Simulation summary

calcium iridium copper nitride Ca2IrCuN [P4/mmm] / r2SCAN meta-GGA / interband ε2 at 3 eV: 7.0 / interband ε2 at 5 eV: 3.1